TiZrHf2O8 in Pmm2, P = 3 GPa by r²SCAN → hole effective mass (harmonic mean over directions) 1.606 m₀
PtSnS4 in P2/m by LDA → hole effective mass (harmonic mean over directions) 0.467 m₀
defect chalcopyrite zinc indium telluride, P = 6 GPa by r²SCAN → hole effective mass (harmonic mean over directions) 0.204 m₀
Ga2MgGeN4 in I-4 by PBE+D3(BJ) → hole effective mass (harmonic mean over directions) 0.481 m₀
GeSi2O6 in C2, (100) biaxial strain, ε_∥ = +1.5%, ε_⊥ = 0 by LDA (remark: doubtful) → hole effective mass (harmonic mean over directions) 3.687 m₀
TiAl2SrO6 in P4/mmm by revTPSS → hole effective mass (harmonic mean over directions) 0.618 m₀
Ge2SiN4 in I-42d by GGA-PBEsol (remark: doubtful) → hole effective mass (harmonic mean over directions) 1.415 m₀
AlGa2InO6 in R3 by GGA-PBE → hole effective mass (harmonic mean over directions) 1.686 m₀
platinum diarsenide in C2/c by LDA (remark: doubtful) → hole effective mass (harmonic mean over directions) 0.925 m₀
AlNaTe2 in I4/mcm, P = 1 GPa by PBE+D3(BJ) (remark: doubtful) → hole effective mass (harmonic mean over directions) 0.465 m₀
Cu7LiO4 in C2/m by PBE+D4 (remark: doubtful) → hole effective mass (harmonic mean over directions) 0.460 m₀
sulvanite copper tantalum telluride by LDA → hole effective mass (harmonic mean over directions) 0.361 m₀
GeSnS2 in Pma2 by rev-vdW-DF2 → hole effective mass (harmonic mean over directions) 0.235 m₀
RbNbN2 in R-3m by GGA-PBE → hole effective mass (harmonic mean over directions) 0.315 m₀, Voigt–Reuss–Hill shear modulus 81.80 GPa, Hill-averaged Young's modulus 200.7 GPa, elastic stiffness constant C11 313.2 GPa, elastic stiffness constant C12 70.15 GPa
AlGaMgO4 in Imma, uniaxial strain ∥ [100]: -1.6% by GGA-PBEsol (remark: doubtful) → hole effective mass (harmonic mean over directions) 1.652 m₀
forsterite (magnesium orthosilicate), P = 5 GPa by GGA-PBE → hole effective mass (harmonic mean over directions) 2.130 m₀
CuAu-ordered AlGaAs2 in P-4m2, biaxial ε_∥ = -0.5%, (001) plane by LDA → hole effective mass (harmonic mean over directions) 0.157 m₀, elastic strain energy 0.409 meV atom⁻¹, mean in-plane stress σ_∥ (positive = tensile) -0.594 GPa
GaNaK2P2 in Ibam by GGA-PBEsol (remark: doubtful) → hole effective mass (harmonic mean over directions) 0.488 m₀
sibirskite (CaHBO3), biaxial ε_∥ = +2%, (001) plane by GGA-PBE → hole effective mass (harmonic mean over directions) 2.916 m₀, elastic strain energy 3.180 meV atom⁻¹, mean in-plane stress σ_∥ (positive = tensile) 2.534 GPa
SnZrSrBaO6 in F-43m by GGA-PBEsol (remark: doubtful) → hole effective mass (harmonic mean over directions) 1.170 m₀
CoZrP in F-43m by GGA-PBE → hole effective mass (harmonic mean over directions) 1.230 m₀, Voigt–Reuss–Hill shear modulus 82.10 GPa, Hill-averaged Young's modulus 211.7 GPa, elastic stiffness constant C11 290.8 GPa, elastic stiffness constant C12 105.6 GPa
NbTaY2O8 in Immm by GGA-PBE → hole effective mass (harmonic mean over directions) 2.297 m₀
LuYO3 in P3m1, biaxial ε_∥ = -1.5%, (0001) plane by GGA-PBE → hole effective mass (harmonic mean over directions) 0.883 m₀, elastic strain energy 5.695 meV atom⁻¹, mean in-plane stress σ_∥ (positive = tensile) -4.476 GPa
Zn2GeSiN4 in Pc by GGA-PBE → hole effective mass (harmonic mean over directions) 0.697 m₀